At the r2SCAN+rVV10 level, triclinic C26H24Cl6Ga2P2 [P-1] shows an n-type DOS effective mass of 6.4 m0, a CB effective density of states at room temperature of 4e+20 cm⁻³, a ΔE to next CB of 0.05 eV, a hole effective mass mp* of 5.8 m0, a hole density-of-states effective mass of 6.7 m0 and an effective DOS Nv (T = 300 K) of 4.3e+20 cm⁻³. At the r²SCAN level, tetragonal intermetallic CrNi2Pt [P4/mmm] shows a net magnetic moment μ of 0.6 Bohr magnetons per atom. At the r2SCAN+U level, tetragonal CoAs2O4 [P42/m] shows a ΔE_hull of 0.0 meV/atom and a ρ of 4.56 g cm⁻³. According to r2SCAN+rVV10, orthorhombic cobalt niobium selenide (CoNb3Se8) [Pmm2] (remark: metallic, and in good metals electrons carry most of the heat) has a bulk/shear modulus ratio of 1.76, a longitudinal sound velocity vL of 3.57 km s⁻¹, a transverse wave speed cT of 2.03 km s⁻¹, a mean sound speed of 2.25 km s⁻¹, a TD of 242 K and a minimum lattice thermal conductivity of 0.55 W/m-K. At the HSE06 level, monoclinic barium lanthanum beryllium oxide (BaLa2BeO5) [P21/c] shows a calculated band-gap energy of 5.4 eV. According to r2SCAN+U, triclinic Cu2Fe3Sn(PO4)6 [P1] has a mean Bader basin volume V_Bader of Cu of 10.5 Å3, a mean Bader basin volume V_Bader of Fe of 7.6 Å3, a mean Bader basin volume V_Bader of Sn of 9.6 Å3, a mean Bader basin volume V_Bader of P of 2.8 Å3 and a mean Bader basin volume V_Bader of O of 15.1 Å3. According to r²SCAN, rhombohedral GdSb5O12 [R-3m] has a ΔHf of -1.8 eV/atom. At the r²SCAN level, tetragonal Ni6GeAs [P4/mmm] shows a G-modulus of 86.2 GPa, a Young's modulus E of 228 GPa, a Poisson's coefficient ν of 0.32, a ρ of 9.35 g cm⁻³, an inverse volume compressibility of 210 GPa and a universal anisotropy index A^U of 0.11. According to r²SCAN, tetragonal intermetallic Cu5Zn2Ga [I4/mmm] (remark: metallic, and in good metals electrons carry most of the heat) has a bulk/shear modulus ratio of 3.31, a longitudinal sound velocity vL of 4.76 km s⁻¹, a transverse wave speed cT of 2.21 km s⁻¹, a mean sound speed of 2.49 km s⁻¹, a TD of 321 K and a minimum lattice thermal conductivity of 0.96 W/m-K. According to r2SCAN+U, triclinic Mo2(PO4)3 [P-1] has a closest P–O contact distance of 1.50 Å and a closest Mo–O contact distance of 1.88 Å. At the r2SCAN+rVV10 level, monoclinic cesium lithium barium iodide (CsLiBaI4) [P21/m] shows a V/N of 43 Å³/atom. At the r²SCAN level, tetragonal calcium rhodium iridium carbide (CaRh2IrC) [P4/mmm] shows a closest Ir–C contact distance of 2.03 Å, a closest Rh–C contact distance of 2.09 Å and a closest Ca–Rh contact distance of 2.92 Å.